DFT results

Compound & Space group & System & Functional & Remark & Mean outward shift of the defect site's first shell of neighbours [Å] & Largest shift of a host atom [Å] \\
\hline
orthorhombic Pd5CuSn2 & Pbam, #55 & neutral Cu vacancy, 32 atoms per supercell & r2SCAN & - & -0.011 & 0.050 \\
tetragonal Sr2ZrTiO6 & I4/m, #87 & neutral O vacancy (4-fold site), 30 atoms per supercell & r2SCAN & - & 0.054 & 0.117 \\
monoclinic Pd2Au3Cu & C2/m, #12 & neutral Pd vacancy (site 3 of 3), 36 atoms per supercell & r2SCAN & - & -0.038 & 0.069 \\
orthorhombic Zr3Ni4Sb2As2 & Fmm2, #42 & neutral Sb vacancy, 33 atoms per supercell & r2SCAN & - & 0.243 & 0.455 \\
trigonal In2GaAl3As6 & P31m, #157 & neutral In antisite on the Al site, 36 atoms per supercell & r2SCAN & - & 0.138 & 0.141 \\
L21 TiFe2Ga & - & neutral Fe vacancy, 32 atoms per supercell & r2SCAN & doubtful & -0.084 & 0.131 \\
In5Al3As6Sb2 & P1 & neutral Sb-on-In antisite (site 5 of 5), 32-atom cell & r2SCAN & - & 0.128 & 0.231 \\
trigonal Ge6SSe4Te & P3m1, #156 & neutral Se antisite on the Ge site (site 6 of 6), 48 atoms per supercell & r2SCAN & - & 0.375 & 0.400 \\
tetragonal SrCr2As2 & I4/mmm, #139 & neutral Sr vacancy, 25 atoms per supercell & r2SCAN & not the ground state & 0.037 & 0.144 \\
tetragonal Ti2PdAl8 & P4/mmm, #123 & neutral Al vacancy (site 1 of 3), 44 atoms per supercell & r2SCAN & - & -0.018 & 0.072 \\
InAl3As2Sb2 & P-4m2 & neutral Al vacancy (next to 2 As and 2 Sb), 32-atom cell & r2SCAN & - & -0.165 & 0.207 \\
rhombohedral MgSc4Ir2Cu & R-3m, #166 & neutral Cu antisite on the Mg site, 32 atoms per supercell & r2SCAN & - & -0.035 & 0.085 \\
scheelite LiYF4 & - & neutral Y vacancy, 24 atoms per supercell & HSE06 & doubtful: the cell, or its vacuum, may be too small for this result & 0.340 & 0.740 \\
orthorhombic ScPtZn & Cmcm, #63 & neutral Zn vacancy, 36 atoms per supercell & r2SCAN & - & -0.026 & 0.112 \\
cubic HfTaAl4 & F-43m, #216 & neutral Hf vacancy, 48 atoms per supercell & r2SCAN & - & 0.014 & 0.089 \\
tetragonal MgCdO2 & I-42d, #122 & neutral O vacancy, 32 atoms per supercell & HSE06 & - & -0.051 & 0.307 \\
TaWMo2N4 & C2 & neutral Ta-on-Mo antisite (site 2 of 2), 24-atom cell & r2SCAN & - & -0.025 & 0.036 \\
orthorhombic Hf3Mo2Pd & Cmmm, #65 & neutral Hf vacancy (14-fold site), 24 atoms per supercell & r2SCAN & - & -0.058 & 0.371 \\
trigonal TaNb2N3 & P-3m1, #164 & neutral Ta vacancy, 48 atoms per supercell & r2SCAN & - & 0.037 & 0.093 \\
tetragonal Cu2MnSiS4 & I-42m, #121 & neutral Mn vacancy, 32 atoms per supercell & r2SCAN & - & -0.128 & 0.132 \\
GaAlN2 & Cm & neutral Ga-on-Al antisite (site 2 of 3), 36-atom cell & r2SCAN & - & 0.052 & 0.059 \\
monoclinic Ag6Sn5 & C2/c, #15 & neutral Sn vacancy (site 3 of 3), 44 atoms per supercell & r2SCAN & - & -0.022 & 0.333 \\
tetragonal AuCuIn4 & P4/mmm, #123 & neutral Au vacancy, 24 atoms per supercell & r2SCAN & - & -0.117 & 0.117 \\
monoclinic Ga4Al2N5P & Cm, #8 & neutral Ga antisite on the Al site (next to 4 N), 36 atoms per supercell & r2SCAN & - & 0.049 & 0.053 \\